Q: What does WC give for moissanite-6H (CSi) (started as P63mc (form 1))?
A: The theoretical min. direct gap is 3.036 eV.
In experiments on CSi (3C, F-43m), the smallest direct gap is 6.0 eV (298 K).

Task: estimate the rev-vdW-DF2 result for Ge8SSe7 in Pm (+2.4% uniaxial strain along [010]).
Answer: theoretical min. direct gap 0.687 eV

Task: estimate the rVV10 result for I4Zr in P2/c, #13 (+1.2% uniaxial strain along [100]).
Answer: theoretical min. direct gap 1.719 eV

Task: estimate the r2SCAN result for an atomically thin sheet of S4SbSnY (on the lattice of ScSnSbS4).
Answer: theoretical min. direct gap 1.260 eV

Q: What does mBJ give for AsMgNa in P4/nmm, #129 (-1.5% uniaxial strain along [100])?
A: The theoretical min. direct gap is 2.324 eV.

Task: estimate the PBE result for BN2Sc in P3m1, #156.
Answer: theoretical min. direct gap 2.132 eV

Q: What does PBE+D3(BJ) give for N2SiZn in R3m, #160 (at 10 GPa)?
A: The theoretical min. direct gap is 1.004 eV.

Task: estimate the rev-vdW-DF2 result for WSeTe in P-6m2 (+0.75% biaxial strain in the (0001) plane).
Answer: theoretical min. direct gap 0.419 eV